* Al(Me-amd)I2 adsorbed on Al/Ni-terminated NiAl(110), Me-amd: N,N'-dimethylacetamidinate: rev-vdW-DF2 (remark: some starts fell apart, so it may be short-lived) shortest bond from adsorbate Al to surface Ni 2.34 Å, shortest bond from adsorbate Al to surface Al 2.82 Å, shortest bond from adsorbate N to surface Al 2.02 Å, shortest bond from adsorbate I to surface Al 3.10 Å, longest C-N bond length within the adsorbate 1.48 Å, C-C bond length within the adsorbate 1.50 Å